Calculated properties

[r2SCAN] amorphous In-Ga-Zn-O (In:Ga:Zn = 1:3:2), Zn atom (bonded to 4 O; 3.35 Å from the defect) at an O vacancy (charge +2; the missing O was bonded to 1 In and 2 Ga; nearest metals Ga at 2.2 Å, In at 2.6 Å, Ga at 3.0 Å, Zn at 3.4 Å and In at 3.5 Å) (remark: not checked against measurements; a learned potential made the glass; includes a lasting rearrangement of the glass; without the cell's charged background, about 0.2 eV higher per unit of positive charge; with the core hole its sign may differ): initial-state Zn 1s binding-energy shift (relative to its element's mean in the defect-free film) = 0.63 eV, initial-state Zn 1s binding-energy shift (relative to the same atom without the defect) = 0.12 eV
[rev-vdW-DF2] bare Mo(110), ordered monolayer of the thiol C12H23F3S (R-SH → RS* + ½ H2, R = 12,12,12-trifluorododecyl) (remark: this kind of calculation missed its lab check): packing density with the lowest energy per molecule (out of 3.58, 4.09 and 4.77) = 3.58 molecules/nm²
[a collision-limit estimate on ωB97M-V//PBE0-D3(BJ) with Lindemann falloff] gas-phase reaction TaI3 → TaI2 + I (remark: not checked against measurements; a ground state's spin is unsure): log10 of an upper bound on the rate constant in s⁻¹ (300 °C, in 100 Pa of N2) = -14.5
[rev-vdW-DF2] reaction Ru(C6H6)(chd)* → Ru(cyclo[CH2CHCHCHCHCH])(C6H6)* + H* on Ru(0001) precovered with 1.3 chd per nm², 1.59 nm² cell, chd: 1,3-cyclohexadiene (remark: this method missed its lab check on clean surfaces' barriers; the search may have missed a lower arrangement of the layer): activation barrier from the adsorbed reactant = 0.97 eV, energy of the transition state less that on the clean surface, both relative to the gas = 0.25 eV
[DD-RSH-CAM] corundum (alumina), S substitutional on O (remark: the host's gap may be too wide): transition level above valence band (+4/+2) = 2.60 eV, transition level below conduction band (+4/+2) = 7.38 eV, transition level above valence band (+2/0) = 3.08 eV, transition level below conduction band (+2/0) = 6.90 eV
[r2SCAN + a Boltzmann size-effect model] AlB2-type magnesium diboride (space group #191), (11-20)-oriented single crystal, current in the (11-20) plane at 90° to [0001], completely diffuse boundary scattering at the surfaces (remark: not checked against measurements; its bulk resistivity comes from a calculation that missed its lab check): square-wire resistivity at 295 K (5 nm wide) = 22.8 μΩ cm, square-wire resistivity at 295 K (10 nm wide) = 15.2 μΩ cm, square-wire resistivity at 295 K (20 nm wide) = 11.0 μΩ cm
[r2SCAN-D4//ωB97X-D3(BJ)] the gas-phase dissociative electron attachment e⁻ + Mo(MeCp)(CO) → Mo(CO) + MeCp⁻ (remark: not checked against measurements; a ground state's spin is unsure): thermochemical threshold energy at 0 K = 2.28 eV
[HISS] O vacancy with added H and F near the interface of amorphous Al2O3 on bixbyite In2O3(001), distance from interface 1 into the amorphous Al2O3: 0.1 Å (remark: one site in one model; shallow levels aren't counted): stable charge across the gap of bixbyite In2O3 = 2 e
[r2SCAN+rVV10] amorphous SiBCN (hydrogen content 8 at.%, cell composition Si28B24N54C8H10), one triplet O2 molecule, at the transition state in the bottleneck of one simulation cell, centered 0.59 Å from the nearest atom of the unperturbed glass, shortest contact O···Si 1.92 Å (remark: the glass is a bond-switching model; bonds of the glass change; the search can miss sites where the gas takes an electron or reacts; for the intact gas, which may also react with the glass; the gas reacts beyond the saddle; counted from a lower form of the glass; the gas is partly an ion, which semilocal DFT favours; some of the gas's spin passes to the glass; another electronic state may be lower): Bader charge of the molecule = -1.14 e, share of the free molecule's spin that stays on it = 0.35, bond length in the molecule = 1.397 Å, largest displacement of an atom of the glass = 3.03 Å, strain energy of the glass = 3.86 eV
[r2SCAN+rVV10 with PBEsol's Born charges and ε∞] rutile TiO2 with 1 In for Ti and 1 F for O in 8 formula units, lowest arrangement found, stress-free, space group Cm, the ideal rutile cell's axes a ≤ b, single domain at 0 K and fixed strain (remark: this method missed its lab check; undoped rutile TiO2 comes out much too soft): lowest principal static permittivity = 65.5, middle principal static permittivity = 142, highest principal static permittivity = 149
[r2SCAN] nickel monosilicide (space group #62), B diffusing interstitially, at the highest-energy transition state for diffusion along [100], B coordinated by 3 Si and 3 Ni: Bader charge of B = -1.24 e, Bader volume of B = 10.1 Å³
[r2SCAN] P at the Σ5 (310)[001] symmetric tilt grain boundary in fcc Ir, one solute atom per 0.94 nm² (remark: only its sign was checked against measurements): Rice-Wang change in the work of separation per solute atom (negative if embrittling) (solute at its most stable site on either fracture surface) = -1.96 eV, change in the work of separation per area (solute at its most stable site on either fracture surface) = -0.34 J/m²